Simulation summary

Cs3As2Br9 (space group P-3m1) by r2SCAN + spin-orbit coupling → valence spin splitting 0.00 meV, valence spin splitting coefficient α 0.00 eV Å, conduction spin splitting 0.00 meV, conduction spin splitting coefficient α 0.00 eV Å
Cr2InTlO8 (space group P-3m1, no. 164) by r2SCAN + spin-orbit coupling → valence spin splitting 0.00 meV, valence spin splitting coefficient α 0.00 eV Å, conduction spin splitting 0.00 meV, conduction spin splitting coefficient α 0.00 eV Å
BiK (space group P21/c, no. 14) by r2SCAN + spin-orbit coupling → valence spin splitting 0.00 meV, valence spin splitting coefficient α 0.00 eV Å, conduction spin splitting 0.00 meV, conduction spin splitting coefficient α 0.00 eV Å
CaYPS (space group R3m) by r2SCAN + spin-orbit coupling → valence spin splitting 0.00 meV, conduction spin splitting 0.00 meV, conduction spin splitting coefficient α 0.06 eV Å
CaSO4 (space group P6222) by r2SCAN + spin-orbit coupling → valence spin splitting 0.00 meV, conduction spin splitting 0.00 meV
C14H16N2S (space group P-1, no. 2) by r2SCAN + spin-orbit coupling → valence spin splitting 0.00 meV, valence spin splitting coefficient α 0.00 eV Å, conduction spin splitting 0.00 meV, conduction spin splitting coefficient α 0.00 eV Å
BiAg2YS4 (space group P2/m, no. 10) by r2SCAN + spin-orbit coupling → valence spin splitting 0.00 meV, valence spin splitting coefficient α 0.00 eV Å, conduction spin splitting 0.00 meV, conduction spin splitting coefficient α 0.00 eV Å
MoO2(OH)2·H2O (space group Pc, no. 7) by r2SCAN + spin-orbit coupling → valence spin splitting 2 meV, conduction spin splitting 53 meV, conduction spin splitting coefficient α 0.23 eV Å
In7S10 (space group R32, no. 155) by r2SCAN + spin-orbit coupling → valence spin splitting 0.00 meV, conduction spin splitting 0.00 meV
Ce2TlCs3Te6 (space group C2/m, no. 12) by r2SCAN + spin-orbit coupling → valence spin splitting 0.00 meV, valence spin splitting coefficient α 0.00 eV Å, conduction spin splitting 0.00 meV, conduction spin splitting coefficient α 0.00 eV Å
Al2Ag2Te3S (space group C2, no. 5) by r2SCAN + spin-orbit coupling → valence spin splitting 13 meV, valence spin splitting coefficient α 0.36 eV Å, conduction spin splitting 0.00 meV, conduction spin splitting coefficient α 0.13 eV Å
TlKS4 (space group P1, no. 1) by r2SCAN + spin-orbit coupling → valence spin splitting 13 meV, valence spin splitting coefficient α 0.43 eV Å, conduction spin splitting 52 meV, conduction spin splitting coefficient α 0.86 eV Å
CdSbS2Br (space group C2/m) by r2SCAN + spin-orbit coupling → valence spin splitting 0.00 meV, valence spin splitting coefficient α 0.00 eV Å, conduction spin splitting 0.00 meV, conduction spin splitting coefficient α 0.00 eV Å
Sr2PbTe3 (space group Immm) by r2SCAN + spin-orbit coupling → valence spin splitting 0.00 meV, valence spin splitting coefficient α 0.00 eV Å, conduction spin splitting 0.00 meV, conduction spin splitting coefficient α 0.00 eV Å
BiAgRbF5 (space group C2/c, no. 15) by r2SCAN + spin-orbit coupling → valence spin splitting 0.00 meV, valence spin splitting coefficient α 0.00 eV Å, conduction spin splitting 0.00 meV, conduction spin splitting coefficient α 0.00 eV Å
Sn2NaIBr4 (space group C2/m, no. 12) by r2SCAN + spin-orbit coupling → valence spin splitting 0.00 meV, valence spin splitting coefficient α 0.00 eV Å, conduction spin splitting 0.00 meV, conduction spin splitting coefficient α 0.00 eV Å